crystal & symmetry & case & experimental value & functional & result \\
\hline
BaRuTeO6 & P312 & - & - & DFT (r2SCAN) & phonon mean free path at 50% cumulative lattice thermal conductivity at 300 K (BTE, r2SCAN) 22.8 nm; four-phonon scattering rate of heat-carrying phonons normalized to their total rate at 300 K (Boltzmann equation, r2SCAN functional) 5.6 % \\
Mn₄FeGa₅ & P4/mmm & - & - & DFT (r2SCAN) & V/N 14 Å^3/atom \\
chalcopyrite magnesium silicon phosphide & - & - & - & DFT (r2SCAN) & B0 79 GPa \\
PtAs & P2₁/c & start: HSE06 & - & G0W0 from HSE06 with spin-orbit coupling & energy margin of the topological classification (G0W0) 0.15 eV \\
CaLa₂Cu₆(11-21) slab & P6/mmm & - & - & DFT (r2SCAN) & work function φ 3.2 eV \\
Ti4CO & I41md & - & - & isotropic Eliashberg theory in r2SCAN & isotropic Eliashberg Tc (r2SCAN) 0.0 K \\
In₂GeTe & I-42d & - & - & r2SCANh & magnetic moment per atom 0.0 μB per atom \\
Gd3GaO6 & Cmc21 & - & - & DFT (r2SCAN) & B0 145 GPa \\
CuAsO₄ & C2/c & - & - & hybrid DFT (HSE06) & calculated Eg 2.7 eV \\
CdSnSb₂ & I-42d & - & - & Meep, on r2SCAN+rVV10 & WGP extinction ratio at 193 nm 9.8 dB; transmission of the wire grid at 193 nm 27 % \\
V₅AlC₂(0 1 5) slab & Immm & - & - & DFT (r2SCAN) & work function φ 3.8 eV \\
Sc₃PdCu₈ & R-3m & - & - & DFT (r2SCAN) & density 7.17 g cm⁻³; E_compound − E_competing phases 57 meV/atom; cohesive energy per atom 4.21 eV/atom; D(EF) 0.66 per eV per atom \\
bismuth sulfide & Pnma & - & - & DD-r2SCANH with spin-orbit coupling & DD-r2SCANH minimum direct gap minus fundamental gap 0.06 eV \\
Mg₃HgO₄ & Pmn2₁ & - & - & hybrid DFT (HSE06) & calculated Eg 2.6 eV \\
AuIn₃O₆ & C2/m & bands: hse06, direction: fastest, kelvin: 300, field: 280, length: 50 & - & ensemble Monte Carlo (on r2SCAN's valleys corrected by HSE06) & electron peak velocity v_peak 2.24 10⁷ cm/s; electric field to reach 90% of the maximum electron drift velocity 160 kV/cm; electron drift velocity at 280 kV/cm 2.23 10⁷ cm/s; average electron energy at 280 kV/cm 0.374 eV; average electron velocity over the first 50 nm at 280 kV/cm 2.36 10⁷ cm/s; MC-simulated electron mobility μn along the applied field 340 cm2/V·s \\
chalcopyrite cadmium germanium phosphide & - & - & thermal conductivity = 11 W/(m K) (298 K) & Boltzmann equation in r2SCAN & Wigner coherence term as a fraction of the total lattice thermal conductivity at 300 K (r2SCAN, Boltzmann transport) 1.00 %; r2SCAN anisotropy ratio (max/min) of the lattice thermal conductivity κL at 300 K 1; lattice thermal conductivity along the least conductive direction at 300 K (r2SCAN) 13.97 W/m-K; mode-averaged phonon linewidth normalized by frequency at 300 K with the r2SCAN meta-GGA 0.7 %; orientation-averaged phonon thermal conductivity at 300 K from r²SCAN Boltzmann transport calculations 13.97 W/m-K \\